Simulation summary

| formula | space group | functional | result |
|---|---|---|---|
| Zr2Ir3Si4 | Cmce, No. 64 | r2SCAN | V/N 15 Å³/atom |
| La2Rh3CuSi4 | P-4m2 | r2SCAN | ratio of absorption cross-section to particle volume for a small sphere suspended in water at wavelengths of 400 to 700 nm 24 μm²/μm³; ratio of absorption cross-section to particle volume for a small sphere suspended in water at wavelengths of 700 to 1350 nm 6.2 μm²/μm³ |